First-principles data

Crystal	Case	Theory	Remark	Result
a-SiOCN (11 at.% H, Si40O40N18C10H14 supercell)	reaction Si-O + H2O → Si-OH + H-O of one molecule with one Si-O bond, at one 1.66 Å bond picked as typical, with the attacked Si bonded to 2 O, 1 N and 1 C, and the leaving O to 2 Si at an angle of 120° to the bond, with the molecule beside it, before it reacts	r²SCAN+rVV10	the glass is a bond-switching model	Bader charge on the attacked Si atom 3.07 e; partial charge (Bader) on the leaving O -1.63 e; QTAIM charge of the molecule's O atom -1.27 e; net atomic charge of the transferred H from Bader analysis 0.61 e
amorphous hydrogenated silicon carbonitride (a-SiCN:H) containing 21 at.% hydrogen (Si46N32C26H28 model)	reaction Si-C + H2O → Si-OH + H-C of one molecule with one Si-C bond, before reaction, with the molecule adjacent to one 1.92 Å bond selected for low transition-state energy, the Si under attack bound to 2 N and 2 C, the leaving C to 1 H and 3 Si at 84°, 111° and 113° from the bond	r²SCAN+rVV10	the glass is a bond-switching model	Bader charge on the attacked Si atom 3.00 e; partial charge (Bader) on the leaving C -2.12 e; QTAIM charge of the molecule's O atom -1.43 e; net atomic charge of the transferred H from Bader analysis 0.62 e
organosilicate glass (SiCOH) with one methyl group to each Si (modelled as Si22C22O33H66)	reaction Si-O + HF → Si-F + H-O of one molecule with one Si-O bond, at one 1.63 Å bond picked for a low transition state, with the attacked Si bonded to 3 O and 1 C, and the leaving O to 2 Si at an angle of 132° to the bond, in the product	r²SCAN+rVV10	the glass is a bond-switching model	Bader charge on the attacked Si atom 3.16 e; partial charge (Bader) on the leaving O -1.46 e; QTAIM charge of the molecule's F atom -0.86 e; net atomic charge of the transferred H from Bader analysis 0.65 e
Si27C18O45H54 supercell representing low-k OSG (SiCOH) with 2 terminal methyls per 3 Si	reaction Si-O + HBr → Si-Br + H-O of one molecule with one Si-O bond, state: product, site: one bond picked for low E_TS, r = 1.65 Å, attacked Si coordination: 3 O + 1 C, leaving O coordination: 2 Si at 127° to the bond	r²SCAN+rVV10	the glass is a bond-switching model	Bader charge on the attacked Si atom 3.03 e; partial charge (Bader) on the leaving O -1.46 e; QTAIM charge of the molecule's Br atom -0.70 e; net atomic charge of the transferred H from Bader analysis 0.62 e
BPSG oxide with atomic ratios B/Si = 3/14 and P/Si = 2/14 (simulation cell Si28B6P4O75)	reaction Si-O + HF → Si-F + H-O of one molecule with one Si-O bond, transition state for one 1.6 Å Si–O bond chosen for a low TS energy, attacked Si bonded to 4 O, leaving O bonded to 2 Si with a bond angle of 138°	r²SCAN+rVV10	the glass is a bond-switching model; the highest of 2 saddles	Bader charge on the attacked Si atom 3.28 e; partial charge (Bader) on the leaving O -1.58 e; QTAIM charge of the molecule's F atom -0.80 e; net atomic charge of the transferred H from Bader analysis 0.70 e
x = 1.75 composition of a-SiOₓ modeled by Si40O70	reaction Si-Si + HF → Si-F + H-Si of one molecule with one Si-Si bond, at one 2.29 Å bond picked for a low transition state, with the attacked Si bonded to 3 O and 1 Si, and the leaving Si to 3 O and 1 Si at angles of 100°, 109° and 120° to the bond, with the molecule beside it, before it reacts	r²SCAN+rVV10	the glass is a bond-switching model	Bader charge on the attacked Si atom 2.74 e; partial charge (Bader) on the leaving Si 2.19 e; QTAIM charge of the molecule's F atom -0.81 e; net atomic charge of the transferred H from Bader analysis 0.76 e
amorphous hydrogenated silicon carbonitride (a-SiCN:H) containing 39 at.% hydrogen (Si36N22C28H54 model)	reaction Si-N + HBr → Si-Br + H-N of one molecule with one Si-N bond, at one 1.76 Å bond picked as typical, with the attacked Si bonded to 1 H, 1 N and 2 C, and the leaving N to 3 Si at angles of 106° and 117° to the bond, before the molecule comes	r²SCAN+rVV10	the glass is a bond-switching model	Bader charge on the attacked Si atom 2.83 e; partial charge (Bader) on the leaving N -2.31 e
organosilicate glass (SiCOH) with CH2 as a quarter of its bridges (modelled as Si32C16O48H32)	reaction Si-O + HBr → Si-Br + H-O of one molecule with one Si-O bond, at one 1.62 Å bond picked for a low product, with the attacked Si bonded to 4 O, and the leaving O to 2 Si at an angle of 131° to the bond, before the molecule comes	r²SCAN+rVV10	the glass is a bond-switching model	Bader charge on the attacked Si atom 3.27 e; partial charge (Bader) on the leaving O -1.64 e